First-principles data

Task: estimate the DFT-LDA result for Be3Cd12As2Se13 [P1] (close pair) (remark: doubtful: it includes the strain energy of another functional's geometry).
Answer: interaction energy of the pair (negative for attraction) -0.996 eV

Q: What does MACE-MPA-0+D3(BJ) (machine-learned potential) give for Ta2PTe7I2 [P1, No. 1] (two widely spaced dopants) (remark: doubtful)?
A: The interaction energy of the pair (negative for attraction) is -0.167 eV.

Q: What does PBEsol+D3(BJ) give for Ba4Te2PS7 [P1, No. 1] (two widely spaced dopants) (remark: doubtful: it includes the strain energy of another functional's geometry)?
A: The interaction energy of the pair (negative for attraction) is -2.452 eV.

Task: estimate the r²SCAN+SOC result for La6Sc3CoPt5 [C2/m] (far pair) (remark: doubtful: it includes the strain energy of another functional's geometry).
Answer: interaction energy of the pair (negative for attraction) -0.006 eV

Task: estimate the HSE06 hybrid DFT result for Ga3Al2B10P15 [P1, No. 1] (two widely spaced dopants) (remark: doubtful: the reference from which the result counts may be unsound).
Answer: interaction energy of the pair (negative for attraction) -0.041 eV

Task: estimate the r2SCAN meta-GGA result for Li2Ga22Ge3 [P1] (far pair) (remark: doubtful: it includes the strain energy of another functional's geometry).
Answer: interaction energy of the pair (negative for attraction) -0.282 eV

Q: What does HSE06 hybrid DFT give for ZrAl8B18 [R-3m, No. 166] (two widely spaced dopants) (remark: doubtful: it includes the strain energy of another functional's geometry)?
A: The interaction energy of the pair (negative for attraction) is -0.104 eV.

Task: estimate the BEEF-vdW result for Mg11AuZn2Ga2 [P1] (close pair) (remark: doubtful: it includes the strain energy of another functional's geometry).
Answer: interaction energy of the pair (negative for attraction) -0.145 eV

Q: What does r²SCAN+SOC give for BeZn8Te9 [R3m, No. 160] (two widely spaced dopants) (remark: doubtful: it includes the strain energy of another functional's geometry)?
A: The interaction energy of the pair (negative for attraction) is -0.049 eV.

Q: What does rVV10 give for Nb2Sn4S6Se5Cl [Cm] (close pair)?
A: The interaction energy of the pair (negative for attraction) is -0.212 eV.

Task: estimate the SOGGA result for BaSr5TiO8 [P1, No. 1] (near pair).
Answer: interaction energy of the pair (negative for attraction) -0.095 eV

Q: What does optB86b-vdW give for Ta2Nb5MoAsP7 [P1, No. 1] (two widely spaced dopants) (remark: doubtful: it includes the strain energy of another functional's geometry)?
A: The interaction energy of the pair (negative for attraction) is 0.014 eV.

Q: What does PET-MAD-S 1.6 (machine-learned potential) give for Pd8ON15 [P1] (far pair)?
A: The interaction energy of the pair (negative for attraction) is 0.000 eV.

Task: estimate the PET-OMAD-S (machine-learned potential) result for Ba4CuPt7 [C2221, No. 20] (middle dopant pair).
Answer: interaction energy of the pair (negative for attraction) 0.034 eV

Q: What does optB88-vdW give for Mg4Pd9AuP4 [Cm, No. 8] (near pair) (remark: doubtful: it includes the strain energy of another functional's geometry)?
A: The interaction energy of the pair (negative for attraction) is 0.710 eV.

Q: What does PET-OMAD-S+D3(BJ) (machine-learned potential) give for Mg3Zn18S9P2Te10 [Cm, No. 8] (near pair) (remark: doubtful: the cells may differ in a second way, such as a distortion that only some of them made, so their differences needn't come from the stated change)?
A: The interaction energy of the pair (negative for attraction) is 0.420 eV.

Q: What does HSE06 hybrid DFT give for In4Ga4Te7I [Imma, No. 74] (two widely spaced dopants) (remark: doubtful: it includes the strain energy of another functional's geometry)?
A: The interaction energy of the pair (negative for attraction) is 0.486 eV.

Task: estimate the vdW-DF2 result for Ta9Re2Si16 [P1, No. 1] (near pair) (remark: doubtful: it includes the strain energy of another functional's geometry).
Answer: interaction energy of the pair (negative for attraction) -1.229 eV

Q: What does HSE12 give for Mg2Zn5FeSe4Te4 [Cm] (close pair) (remark: doubtful: it includes the strain energy of another functional's geometry)?
A: The interaction energy of the pair (negative for attraction) is -0.132 eV.

Q: What does PET-OMat-S (machine-learned potential) give for Ti7FeIn4N4 [C2/m, No. 12] (near pair)?
A: The interaction energy of the pair (negative for attraction) is 0.086 eV.

Task: estimate the HSE06 hybrid DFT result for Y3Sc2AlPN5 [P1] (middle pair) (remark: doubtful: it includes the strain energy of another functional's geometry).
Answer: interaction energy of the pair (negative for attraction) 0.210 eV

Q: What does HSE06 hybrid DFT give for Zr10Mo10B2C13 [P1] (far pair) (remark: doubtful: it includes the strain energy of another functional's geometry)?
A: The interaction energy of the pair (negative for attraction) is 0.275 eV.

Q: What does r2SCAN meta-GGA give for Mg5NiRh5P [P1, No. 1] (two widely spaced dopants) (remark: doubtful: the reference from which the result counts may be unsound)?
A: The interaction energy of the pair (negative for attraction) is 0.112 eV.

Task: estimate the r2SCAN meta-GGA result for K2Cu4Nb2TeSe7 [Cm, No. 8] (two widely spaced dopants).
Answer: interaction energy of the pair (negative for attraction) -0.009 eV